First-principles data

Calculations on CsAg2YCl6 (R-3, #148) with HSE06 yield a calculated E_gap of 4.7 eV. With AM05, we obtain for MgZnSn (P6_3mc, #186) a calculated E_gap of 0.0 eV. Calculations on ZnSe (Fm-3m) (+1% biaxial strain in the (001) plane) with mBEEF yield a calculated E_gap of 0.0 eV. As measured, unstrained ZnSe (phase not stated) has a band gap of 2.7 eV (300 K, direct; zincblende and wurtzite not distinguished). Calculations on ordered Ta0.5Nb0.5Pt (C2/m, #12) ((001) biaxial strain, ε = +2.4%) with r2SCAN yield a calculated E_gap of 0.0 eV.